Simulation summary

Within ωB97M-V/SMD//B3LYP-D4 with no outer waters, aqueous-phase [In(HO2)3(H2O)3] (octahedral, singlet, ligand bound by 3 O, protonated at O ×3; ligand, in any protonation state: peroxide) is found to have a lowest Wiberg bond order from In to the ligand's O of 0.45, a highest Wiberg bond order from In to the ligand's O of 0.47 and a Wiberg bond order from In to water of 0.26.
a Ge dangling bond (backed by three Si) near the interface of SiO2 on relaxed Si0.75Ge0.25(001) (0.5 Å into the Si0.75Ge0.25 from interface 2, total charge 0, reaction: Ge• + H2 → Ge-H + H) was studied in RPBE (remark: one path at one site in one model; the same calculation in HSE06 missed its lab check), where its energy of the initial state relative to the neutral dangling bond alone and H2 in the gas equals 0.11 eV and its reaction energy from separated reactants to separated products equals 1.63 eV.
SiH3Br* → SiH2Br* + H* on the Si-terminated Mo5Si3(110) surface was studied in harmonic transition-state theory on r2SCAN+rVV10//rev-vdW-DF2 (remark: the same calculation in rev-vdW-DF2 missed its lab check on barriers; the barrier may be too low, as DFT didn't follow the whole path; it probably has a faster way to split), where its log10 of the forward rate constant in s⁻¹ (200 °C) equals 12.7, its log10 of the forward rate constant in s⁻¹ (300 °C) equals 12.7, its log10 of the forward rate constant in s⁻¹ (400 °C) equals 12.7, its log10 of the backward rate constant in s⁻¹ (300 °C, per site at unit coverages) equals 6.2 and its log10 of the reaction probability per collision from the gas (300 °C) equals 0.0.
Within rev-vdW-DF2, the band of the antisymmetric C-H stretch of CH3 bonded to O (one mode per cell) at the reacting site after the step O-H* + Hf(MeCp)2Me(OMe) → O-Hf(MeCp)2(OMe)* + CH4 on (0001)-oriented α-Al2O3 with a hydroxylated surface (15.3 bridging OH sites/nm²) (in-plane cell area of 1.4 nm²) (remark: such values missed their lab check in r2SCAN+rVV10; the product may have lower forms) is found to have a harmonic wavenumber of 2961 cm-1.